Computed values

Rb2ZnMnF6 (Fm-3m) by r²SCAN+U => maximum sphere-projected spin moment 4.27 μ_B
V4MoSb4 (I4/m) by DFT (r2SCAN) => maximum sphere-projected spin moment 1.45 μ_B, altermagnetic stabilisation energy, min E_other − min E_AM -60 meV per magnetic atom
RbK2CoO4 (I-42m) by r²SCAN+U => maximum sphere-projected spin moment 2.37 μ_B
Sc3HfIn (P21/m) by DFT (r2SCAN) => maximum sphere-projected spin moment 0.42 μ_B